crystal & symmetry & case & theory & result \\
\hline
bismuth indate & R3c, No. 161 & (01$\bar{1}$2) facet & r²SCAN & surface energy 0.75 J m-2 \\
Zn3In2O4 & P-3m1 & - & r²SCAN & calculated density 6.32 g cm⁻³; E$_{hull}$ (compound itself excluded from the hull) 12 meV atom⁻¹; cohesive energy E$_{c}$ 3.71 eV/atom; density of states at the Fermi energy 0.07 per eV per atom \\
Si$_{4}$B$_{5}$ & C2, No. 5 & - & the learned potential PET-MAD, at its own relaxed structure and not DFT's & equilibrium volume predicted by a machine-learned interatomic potential 12.88 A^3/atom; MLFF-predicted E$_{form}$ after MLFF relaxation 0.088 eV/atom; ΔE$_{MLIP}$ vs. competing phases (all phases MLIP-relaxed) 119 meV atom⁻¹ \\
Fe$_{4}$In$_{4}$Th$_{8}$As$_{3}$PO$_{20}$ & P4mm, No. 99 & - & r²SCAN & highest magnetic moment on any atom 2.86 Bohr magnetons; spontaneous magnetization 0.00 T; magnitude of the spin polarisation of the Fermi-level density of states 0.00 %; energy of the lowest non-ferromagnetic order relative to the ferromagnetic state -111 meV per magnetic atom \\
LiMnSiO$_{4}$ & Pc, No. 7 & - & HSE06 & calculated E$_{gap}$ 2.48 eV \\
CsRbK$_{4}$P$_{2}$ (cesium rubidium potassium phosphide) & R$\bar{3}$m, No. 166 & (10$\bar{1}$4) facet & r²SCAN & surface energy 0.27 J m-2 \\
CrMn$_{4}$C$_{3}$ (chromium manganese carbide) & Cmcm, No. 63 & double counting: fixed, bands: pbesol, kelvin: 600 & PBEsol+DMFT at 600 K with a fixed double counting, paramagnetic & paramagnetic DMFT band gap 0.0 eV; maximum single-axis long-lived local moment of the paramagnetic phase from DMFT 2.33 Bohr magnetons; largest equal-time local moment along one axis in DMFT 2.87 Bohr magnetons \\
MgHgZn$_{2}$Te$_{4}$ (magnesium mercury zinc telluride) & I$\bar{4}$, No. 82 & - & r²SCAN+rVV10 & incompressibility 46 GPa \\
VWSi$_{2}$ (vanadium tungsten silicide) & Immm, No. 71 & - & r²SCAN & calculated E$_{gap}$ 0.00 eV \\
Ge$_{3}$MoO$_{6}$ & C222$_{1}$, No. 20 & - & r²SCAN+U & calculated density 4.57 g cm⁻³; E$_{hull}$ (compound itself excluded from the hull) 176 meV atom⁻¹ \\
Ag$_{3}$NiNbO$_{5}$ (silver nickel niobium oxide) & P$\bar{1}$, No. 2 & - & PET-OMat, harmonic, on a structure that the potential relaxed and DFT didn't & lowest Γ-point optical phonon frequency from a machine-learned potential (negative if imaginary) 32 1/cm; ω$_{max}$(Γ) (MLIP, no LO-TO splitting) 777 1/cm; lowest phonon frequency at cell-doubling wavevectors from a machine-learning potential (negative if imaginary) 15 1/cm; frequency of the most unstable phonon mode with a machine-learned interatomic potential (negative, or 0 if all modes are stable) 0 1/cm; maximum phonon frequency (machine-learning potential) 782 1/cm; MLIP-predicted mean phonon wavenumber 274 1/cm \\
Ba$_{3}$LaNb$_{3}$O$_{12}$ (barium lanthanum niobium oxide) & P$\bar{1}$, No. 2 & - & r²SCAN & calculated density 6.27 g cm⁻³; cohesive energy E$_{c}$ 6.61 eV/atom \\
PtHfIrO6 & P42nm & - & r²SCAN & highest magnetic moment on any atom 0.42 Bohr magnetons; spontaneous magnetization 0.11 T; energy of the lowest non-ferromagnetic order relative to the ferromagnetic state 8 meV per magnetic atom \\
GeWO$_{5}$ & P$\bar{1}$, No. 2 & - & r²SCAN+rVV10 & calculated density 7.57 g cm⁻³; E$_{hull}$ (compound itself excluded from the hull) 48 meV atom⁻¹; cohesive energy E$_{c}$ 5.92 eV/atom \\
Sc$_{2}$Sn$_{3}$N$_{4}$ (scandium tin nitride) & R$\bar{3}$m, No. 166 & - & r²SCAN+rVV10 & volume 15.2 A^3/atom \\
paolovite (Pd$_{2}$Sn) & - & - & r²SCAN & volume 16.8 A^3/atom \\